Calculations on an adsorbed antimony cluster of 5 atoms on the clean Ti-terminated TiN(111) surface (lowest form found, unreacted with the surface) with PBEsol (remark: the same calculation in r2SCAN+rVV10 missed its lab check; includes a change of the slab's own moment; a larger cell may hold a lower, longer shape; the slab's magnetism may be an artefact) yield a cluster binding energy per atom vs. separated adatoms on the surface (positive = bound) of 0.00 eV, a reaction energy for cluster(N) → cluster(N−1) + isolated adatom, all adsorbed of -0.28 eV, an E_bind per atom, free-atom reference (positive = stable) of 5.04 eV and a splitting energy into 3-atom + 2-atom adsorbed clusters of -0.25 eV. With PBEsol, we obtain for 6-atom Mn cluster supported on α-cristobalite SiO₂(101) with a single-silanol density of 4.9 nm⁻² (lowest form found, unreacted with the surface) (remark: the same calculation in r2SCAN+rVV10 missed its lab check; may include a change of the surface itself; a much lower form may have been missed; rests on an intact structure that is metastable against reacting with the surface; the flat form may be barely stable, or a saddle; its magnetic state differs between methods; the flat form isn't level) a cluster binding energy per atom vs. separated adatoms on the surface (positive = bound) of 1.55 eV, a reaction energy for cluster(N) → cluster(N−1) + isolated adatom, all adsorbed of 2.59 eV, an E_bind per atom, free-atom reference (positive = stable) of 2.04 eV, a splitting energy into 4-atom + 2-atom adsorbed clusters of 4.14 eV and a splitting energy into 3-atom + 3-atom adsorbed clusters of 4.72 eV. With rev-vdW-DF2, we obtain for a 2-atom Ru cluster on bare monoclinic ZrO2(-111) (lowest form found, unreacted with the surface) (remark: the same calculation in r2SCAN+rVV10 missed its lab check; rests on an intact structure that is metastable against reacting with the surface) a cluster binding energy per atom vs. separated adatoms on the surface (positive = bound) of 0.67 eV and a reaction energy for cluster(N) → cluster(N−1) + isolated adatom, all adsorbed of 1.34 eV. With r2SCAN+rVV10, we obtain for Zn5 cluster on H-terminated Si(111) (one H per top Si atom) (lowest form found, unreacted with the surface) (remark: this method missed its lab check) a cluster binding energy per atom vs. separated adatoms on the surface (positive = bound) of 0.34 eV, a reaction energy for cluster(N) → cluster(N−1) + isolated adatom, all adsorbed of 0.35 eV, an energy per atom relative to the bulk metal of 1.24 eV, an E_bind per atom, free-atom reference (positive = stable) of 0.44 eV and a splitting energy into 3-atom + 2-atom adsorbed clusters of 0.87 eV. With PBEsol, we obtain for 2-atom molybdenum cluster on the (110) surface of tantalum (lowest form found, unreacted with the surface) (remark: the same calculation in r2SCAN+rVV10 missed its lab check) a cluster binding energy per atom vs. separated adatoms on the surface (positive = bound) of 0.28 eV, a reaction energy for cluster(N) → cluster(N−1) + isolated adatom, all adsorbed of 0.56 eV, an energy per atom relative to the bulk metal of 1.01 eV and an E_bind per atom, free-atom reference (positive = stable) of 6.11 eV. With r2SCAN+rVV10, we obtain for 4-atom manganese cluster on the (0001) surface of ruthenium (lowest form found, unreacted with the surface) (remark: this method missed its lab check) a cluster binding energy per atom vs. separated adatoms on the surface (positive = bound) of 0.06 eV, a reaction energy for cluster(N) → cluster(N−1) + isolated adatom, all adsorbed of 0.04 eV, an E_bind per atom, free-atom reference (positive = stable) of 3.71 eV and a splitting energy into 2-atom + 2-atom adsorbed clusters of 0.24 eV. With PBEsol, we obtain for Mo6 cluster on freestanding monolayer MoS₂ with one in 16 top S atoms missing (lowest form found, unreacted with the surface) (remark: the same calculation in r2SCAN+rVV10 missed its lab check; each separated part has a vacancy of its own) a cluster binding energy per atom vs. separated adatoms on the surface (positive = bound) of 0.54 eV and a reaction energy for cluster(N) → cluster(N−1) + isolated adatom, all adsorbed of 0.61 eV. Calculations on a 2-atom W cluster on chlorinated monoclinic HfO2(-111), with 2.3 terminal Cl and 6.9 bridging Cl per nm² (lowest form found, including any reaction with the surface) with PBEsol (remark: the same calculation in r2SCAN+rVV10 missed its lab check; may include a change of the surface itself; it reacts with the surface, and a lower structure may well be missing) yield a cluster binding energy per atom vs. separated adatoms on the surface (positive = bound) of 0.55 eV, an energy per atom relative to the bulk metal of 4.02 eV and an E_bind per atom, free-atom reference (positive = stable) of 5.12 eV. With rev-vdW-DF2, we obtain for Mo6 cluster adsorbed on monolayer WSe₂ (lowest form found, unreacted with the surface) (remark: the same calculation in r2SCAN+rVV10 missed its lab check) a cluster binding energy per atom vs. separated adatoms on the surface (positive = bound) of 3.21 eV, a reaction energy for cluster(N) → cluster(N−1) + isolated adatom, all adsorbed of 4.32 eV, an energy per atom relative to the bulk metal of 2.70 eV, an E_bind per atom, free-atom reference (positive = stable) of 4.06 eV and a splitting energy into 3-atom + 3-atom adsorbed clusters of 5.58 eV. Calculations on a 2-atom Ti cluster on bare NiSi(010), in the setting Pnma, whose b is the shortest axis (lowest form found, including any reaction with the surface) with r2SCAN+rVV10 (remark: this method missed its lab check; may include a change of the surface itself; it reacts with the surface, and a lower structure may well be missing; the thin slab distorts; the surface is metastable, as it has a lower form) yield a cluster binding energy per atom vs. separated adatoms on the surface (positive = bound) of 0.07 eV, an energy per atom relative to the bulk metal of -0.71 eV and an E_bind per atom, free-atom reference (positive = stable) of 5.59 eV. With rev-vdW-DF2, we obtain for Rh_2 cluster on the clean α-MoO₃(010) surface (lowest form found, unreacted with the surface) (remark: the same calculation in r2SCAN+rVV10 missed its lab check) a cluster binding energy per atom vs. separated adatoms on the surface (positive = bound) of 0.29 eV, a reaction energy for cluster(N) → cluster(N−1) + isolated adatom, all adsorbed of 0.58 eV, an energy per atom relative to the bulk metal of 2.06 eV and an E_bind per atom, free-atom reference (positive = stable) of 4.05 eV. With rev-vdW-DF2, we obtain for a 6-atom Rh cluster on monolayer h-BN (lowest form found, unreacted with the surface) (remark: the same calculation in r2SCAN+rVV10 missed its lab check) a cluster binding energy per atom vs. separated adatoms on the surface (positive = bound) of 2.27 eV, a reaction energy for cluster(N) → cluster(N−1) + isolated adatom, all adsorbed of 3.14 eV, an energy per atom relative to the bulk metal of 2.49 eV, an E_bind per atom, free-atom reference (positive = stable) of 3.62 eV, a splitting energy into 4-atom + 2-atom adsorbed clusters of 4.29 eV and a splitting energy into 3-atom + 3-atom adsorbed clusters of 5.26 eV. With PBEsol, we obtain for Mg_6 cluster on the clean distorted cubic TaN(100) surface (lowest form found, unreacted with the surface) (remark: the same calculation in r2SCAN+rVV10 missed its lab check; a larger cell may hold a lower, longer shape; a soft, vacancy-free slab, unlike the real crystal) a cluster binding energy per atom vs. separated adatoms on the surface (positive = bound) of 0.52 eV, a reaction energy for cluster(N) → cluster(N−1) + isolated adatom, all adsorbed of 0.94 eV, an energy per atom relative to the bulk metal of -0.04 eV, an E_bind per atom, free-atom reference (positive = stable) of 1.76 eV, a splitting energy into 4-atom + 2-atom adsorbed clusters of 0.96 eV and a splitting energy into 3-atom + 3-atom adsorbed clusters of 0.79 eV. With HSE06+D3(BJ)//r2SCAN+rVV10, we obtain for Ru4 cluster adsorbed on monolayer WS₂ (lowest form found, unreacted with the surface) (remark: the same calculation in r2SCAN+rVV10 missed its lab check) a cluster binding energy per atom vs. separated adatoms on the surface (positive = bound) of 0.79 eV and an E_bind per atom, free-atom reference (positive = stable) of 3.24 eV. With PBEsol, we obtain for a 2-atom Mo cluster on 4H-SiC(0001), with one H on each top Si atom (lowest form found, including any reaction with the surface) (remark: the same calculation in r2SCAN+rVV10 missed its lab check; it reacts with the surface, and a lower structure may well be missing) a cluster binding energy per atom vs. separated adatoms on the surface (positive = bound) of 1.20 eV, an energy per atom relative to the bulk metal of 3.31 eV and an E_bind per atom, free-atom reference (positive = stable) of 3.81 eV. Calculations on 3-atom gold cluster on the (110) surface of tungsten (lowest form found, unreacted with the surface) with RPBE (remark: the same calculation in r2SCAN+rVV10 missed its lab check) yield a cluster binding energy per atom vs. separated adatoms on the surface (positive = bound) of -0.06 eV, a reaction energy for cluster(N) → cluster(N−1) + isolated adatom, all adsorbed of -0.16 eV, an energy per atom relative to the bulk metal of -0.66 eV and an E_bind per atom, free-atom reference (positive = stable) of 3.12 eV. Calculations on Ag_4/Gr (lowest form found, unreacted with the surface) with rev-vdW-DF2 (remark: the same calculation in r2SCAN+rVV10 missed its lab check) yield a cluster binding energy per atom vs. separated adatoms on the surface (positive = bound) of 1.15 eV, a reaction energy for cluster(N) → cluster(N−1) + isolated adatom, all adsorbed of 1.83 eV, an energy per atom relative to the bulk metal of 1.43 eV, an E_bind per atom, free-atom reference (positive = stable) of 1.33 eV and a splitting energy into 2-atom + 2-atom adsorbed clusters of 1.01 eV. With RPBE, we obtain for 5-atom manganese cluster on the (111) surface of copper (lowest form found, unreacted with the surface) (remark: the same calculation in r2SCAN+rVV10 missed its lab check) a cluster binding energy per atom vs. separated adatoms on the surface (positive = bound) of 0.30 eV, a reaction energy for cluster(N) → cluster(N−1) + isolated adatom, all adsorbed of 0.53 eV, an E_bind per atom, free-atom reference (positive = stable) of 2.34 eV and a splitting energy into 3-atom + 2-atom adsorbed clusters of 0.88 eV. Calculations on a supported Cu_2 cluster on Mo(110) with a half-monolayer (2×1) adlayer of O in 3-fold hollows (lowest form found, unreacted with the surface) with RPBE (remark: the same calculation in r2SCAN+rVV10 missed its lab check; rests on an intact structure that is metastable against reacting with the surface) yield a cluster binding energy per atom vs. separated adatoms on the surface (positive = bound) of 0.15 eV, a reaction energy for cluster(N) → cluster(N−1) + isolated adatom, all adsorbed of 0.30 eV, an energy per atom relative to the bulk metal of 0.74 eV and an E_bind per atom, free-atom reference (positive = stable) of 2.30 eV. With r2SCAN+rVV10, we obtain for a 4-atom Co cluster on bare NiAl(110) (lowest form found, unreacted with the surface) (remark: this method missed its lab check) a cluster binding energy per atom vs. separated adatoms on the surface (positive = bound) of 0.21 eV, a reaction energy for cluster(N) → cluster(N−1) + isolated adatom, all adsorbed of 0.52 eV, an E_bind per atom, free-atom reference (positive = stable) of 3.86 eV and a splitting energy into 2-atom + 2-atom adsorbed clusters of 0.75 eV. With rev-vdW-DF2, we obtain for the Sn cluster of 5 atoms on the hydroxylated α-Al₂O₃(0001) surface, with 15.3 bridging OH per nm² (lowest form found, unreacted with the surface) (remark: the same calculation in r2SCAN+rVV10 missed its lab check) a cluster binding energy per atom vs. separated adatoms on the surface (positive = bound) of 1.42 eV and a splitting energy into 3-atom + 2-atom adsorbed clusters of 2.58 eV. Calculations on 5-atom Mo nanocluster on adsorbate-free beta-Si₃N₄(0001) (lowest form found, unreacted with the surface) with r2SCAN+rVV10 (remark: this method missed its lab check; the surface is metastable, as it has a lower form; the flat form isn't level) yield a cluster binding energy per atom vs. separated adatoms on the surface (positive = bound) of -0.18 eV, an energy per atom relative to the bulk metal of 1.06 eV, an E_bind per atom, free-atom reference (positive = stable) of 4.93 eV and a splitting energy into 3-atom + 2-atom adsorbed clusters of -1.16 eV.